Calculations on the gas-phase reaction Ti(OiPr)4 → Ti(OiPr)3 + OiPr with ωB97M-V//PBE0-D3(BJ) (remark: not checked against measurements) yield a bond strength as the dissociation enthalpy at T = 298 K of 392.1 kJ mol⁻¹, a ΔG_rxn at 298 K and 1 bar of 322 kJ mol⁻¹, a ΔG_rxn at 500 K and 1 bar of 273 kJ mol⁻¹ and a ΔG_rxn at 700 K and 1 bar of 223 kJ mol⁻¹. With ωB97M-V//PBE0-D3(BJ), we obtain for the gas-phase reaction SiH3(CH2SiMe3) → SiH3 + CH2SiMe3 a bond strength as the dissociation enthalpy at T = 298 K of 375.0 kJ mol⁻¹, a ΔG_rxn at 298 K and 1 bar of 322 kJ mol⁻¹, a ΔG_rxn at 500 K and 1 bar of 285 kJ mol⁻¹ and a ΔG_rxn at 700 K and 1 bar of 249 kJ mol⁻¹. Calculations on the gas-phase reaction Ga(NMe2)2(OiPr) → Ga(NMe2)2 + OiPr with PBE0-D3(BJ) (remark: not checked against measurements) yield a bond strength as the dissociation enthalpy at T = 298 K of 362.0 kJ mol⁻¹ and an entropy of reaction at 298 K and 1 bar of 188 J/(mol K). Calculations on the gas-phase reaction Zr(tBu)(OMe)3 → Zr(OMe)3 + tBu with ωB97M(2)//PBE0-D3(BJ) (remark: not checked against measurements) yield a bond strength as the dissociation enthalpy at T = 298 K of 253.3 kJ mol⁻¹. With PBE0-D3(BJ), we obtain for the gas-phase reaction RhCp(CO)(SMe2) → RhCp(CO) + Me2S (remark: not checked against measurements; a ground state's spin is unsure) a bond strength as the dissociation enthalpy at T = 298 K of 176.0 kJ mol⁻¹ and an entropy of reaction at 298 K and 1 bar of 179 J/(mol K). Calculations on the gas-phase reaction SiCl4(py) → SiCl4 + pyridine (py: pyridine) with r2SCAN-D4//PBE0-D3(BJ) (remark: not checked against measurements; a ligand is only loosely held) yield a bond strength as the dissociation enthalpy at T = 298 K of 11.0 kJ mol⁻¹. Calculations on the gas-phase reaction SeCl(OMe) → SeCl + OMe with PBE0-D3(BJ) (remark: not checked against measurements) yield a bond strength as the dissociation enthalpy at T = 298 K of 215.5 kJ mol⁻¹ and an entropy of reaction at 298 K and 1 bar of 146 J/(mol K). With ωB97M-V//PBE0-D3(BJ), we obtain for the gas-phase reaction NbOBr3 → NbOBr2 + Br (remark: not checked against measurements) a bond strength as the dissociation enthalpy at T = 298 K of 350.3 kJ mol⁻¹, a ΔG_rxn at 298 K and 1 bar of 305 kJ mol⁻¹, a ΔG_rxn at 500 K and 1 bar of 275 kJ mol⁻¹ and a ΔG_rxn at 700 K and 1 bar of 244 kJ mol⁻¹. Calculations on the gas-phase reaction V(OH)4 → V(OH)3 + OH with r2SCAN-D4//PBE0-D3(BJ) (remark: not checked against measurements) yield a bond strength as the dissociation enthalpy at T = 298 K of 408.9 kJ mol⁻¹. Calculations on the gas-phase reaction NbBr3 → NbBr2 + Br with ωB97M-V//PBE0-D3(BJ) (remark: not checked against measurements) yield a bond strength as the dissociation enthalpy at T = 298 K of 345.9 kJ mol⁻¹, a ΔG_rxn at 298 K and 1 bar of 310 kJ mol⁻¹, a ΔG_rxn at 500 K and 1 bar of 285 kJ mol⁻¹ and a ΔG_rxn at 700 K and 1 bar of 259 kJ mol⁻¹. Calculations on the gas-phase reaction MoF6 → MoF5 + F with r2SCAN-D4//PBE0-D3(BJ) yield a bond strength as the dissociation enthalpy at T = 298 K of 406.8 kJ mol⁻¹. Calculations on the gas-phase reaction Co(acac)3 → Co(acac)2 + acac (acac: acetylacetonato) with PBE0-D3(BJ) (remark: not checked against measurements; the functionals disagree widely) yield a bond strength as the dissociation enthalpy at T = 298 K of 153.3 kJ mol⁻¹ and an entropy of reaction at 298 K and 1 bar of 258 J/(mol K). Calculations on the gas-phase reaction Re(CO)5 → Re(CO)4 + CO with ωB97M-V//PBE0-D3(BJ) in PySCF (remark: not checked against measurements) yield a bond strength as the dissociation enthalpy at T = 298 K of 197.3 kJ mol⁻¹. With r2SCAN-D4//PBE0-D3(BJ), we obtain for the gas-phase reaction TiF4(NH2Me) → TiF4 + MeNH2 (remark: not checked against measurements) a bond strength as the dissociation enthalpy at T = 298 K of 87.7 kJ mol⁻¹. With r2SCAN-D4//PBE0-D3(BJ), we obtain for the gas-phase reaction La(hfac)3 → La(hfac)2 + hfac (hfac: hexafluoroacetylacetonato) (remark: not checked against measurements) a bond strength as the dissociation enthalpy at T = 298 K of 431.5 kJ mol⁻¹. With r2SCAN-D4//PBE0-D3(BJ), we obtain for the gas-phase reaction SbMe2(NEt2) → SbMe2 + NEt2 (remark: not checked against measurements) a bond strength as the dissociation enthalpy at T = 298 K of 189.8 kJ mol⁻¹. With r2SCAN-D4//PBE0-D3(BJ), we obtain for the gas-phase reaction ZnMe(NMe2) → ZnMe + NMe2 (remark: not checked against measurements) a bond strength as the dissociation enthalpy at T = 298 K of 268.3 kJ mol⁻¹. Calculations on the gas-phase reaction Hf(NMe2)4(OMe2) → Hf(NMe2)4 + Me2O with ωB97M-V//PBE0-D3(BJ) (remark: not checked against measurements) yield a bond strength as the dissociation enthalpy at T = 298 K of 46.6 kJ mol⁻¹, a ΔG_rxn at 298 K and 1 bar of -8 kJ mol⁻¹, a ΔG_rxn at 500 K and 1 bar of -45 kJ mol⁻¹ and a ΔG_rxn at 700 K and 1 bar of -81 kJ mol⁻¹. With r2SCAN-D4//PBE0-D3(BJ), we obtain for the gas-phase reaction GaCl3(CO) → GaCl3 + CO (remark: this method missed its lab check) a bond strength as the dissociation enthalpy at T = 298 K of 34.3 kJ mol⁻¹. Calculations on the gas-phase reaction WCl5(AsH3) → WCl5 + AsH3 with CCSD(T)//PBE0-D3(BJ) (remark: spin-orbit coupling is treated only roughly) yield a bond strength as the dissociation enthalpy at T = 298 K of 48.7 kJ mol⁻¹. Calculations on the gas-phase reaction SiCl3(NEt2) → SiCl2(NEt2) + Cl with r2SCAN-D4//PBE0-D3(BJ) yield a bond strength as the dissociation enthalpy at T = 298 K of 447.5 kJ mol⁻¹. With CCSD(T)//PBE0-D3(BJ), we obtain for the gas-phase reaction Zr(OMe)4(thf) → Zr(OMe)4 + THF (thf: tetrahydrofuran) (remark: not checked against measurements) a bond strength as the dissociation enthalpy at T = 298 K of 55.0 kJ mol⁻¹. With r2SCAN-D4//PBE0-D3(BJ), we obtain for the gas-phase reaction ZrCp2Br2 → ZrCp2Br + Br (remark: not checked against measurements) a bond strength as the dissociation enthalpy at T = 298 K of 359.2 kJ mol⁻¹. Calculations on the gas-phase reaction Si(OMe)4 → Si(OMe)3 + OMe with ωB97M(2)//PBE0-D3(BJ) (remark: not checked against measurements) yield a bond strength as the dissociation enthalpy at T = 298 K of 519.8 kJ mol⁻¹.